First-principles data

MoO₃ (I23) / r2SCAN / density: 4.47 g/cm³ / energy above competing phases: -31 meV/atom / cohesive energy: 5.61 eV/atom; vs expt.: MoO3 (Pnma): density = 4.7 g/cm³ (given as relative density); MoO3 (orthorhombic, Pnma): cohesive energy = 2136 kJ/mol, or 5.535 eV per atom (atomization energy at 0 K)